gaseous SbFCl (name: chlorofluoroantimony) was studied in G0W0@ωB97X-D3(BJ)//ωB97X-D3(BJ) (remark: not checked against measurements), where its binding energy of occupied level 1 counted down from the HOMO, degenerate levels counted once equals 8.7 eV, its binding energy of occupied level 2 counted down from the HOMO, degenerate levels counted once equals 11.7 eV, its binding energy of occupied level 3 counted down from the HOMO, degenerate levels counted once equals 12.0 eV, its binding energy of occupied level 4 counted down from the HOMO, degenerate levels counted once equals 12.1 eV, its binding energy of occupied level 5 counted down from the HOMO, degenerate levels counted once equals 12.3 eV and its binding energy of occupied level 6 counted down from the HOMO, degenerate levels counted once equals 12.6 eV.